Computed values

[PBE] SnSiGe₂ (space group R3m), +1.6% axial strain along [0001] at fixed cross-section: avg. NN distance rNN = 2.505 Å, minimum distance from Ge to its nearest neighbors = 2.436 Å, maximum distance from Ge to its first-shell neighbors = 2.719 Å
[PBE] HfTiCN (space group P4/mmm), -0.8% isotropic strain within the (100) plane: electronic density of states near the Fermi level (within about 0.2 eV) = 0.308 states/eV per atom, mean magnitude of the group velocity on the Fermi surface = 6.493 10⁵ m/s, elastic strain energy = 2.672 meV/atom, average in-plane stress (σxx + σyy)/2 (tensile > 0) = -4.905 GPa
[revPBE] TaNbN₂ (tantalum niobium nitride) (space group Pmm2): electronic density of states near the Fermi level (within about 0.2 eV) = 0.058 states/eV per atom
[LDA] WZrC₂ (tungsten zirconium carbide) (space group R-3m): formation energy = -0.50 eV per atom